DFT results

| compound | symmetry | theory | remark | bulk-to-shear modulus ratio | longitudinal acoustic velocity [km/s] | shear wave velocity [km/s] | average elastic wave velocity v_m [km/s] | characteristic Debye temperature Θ [K] | minimum phonon thermal conductivity [W/m·K] |
|---|---|---|---|---|---|---|---|---|---|
| intermetallic Hf2TiIn3 | Cmmm | r2SCAN | metallic, and in good metals electrons carry most of the heat | 1.68 | 4.26 | 2.45 | 2.72 | 295 | 0.68 |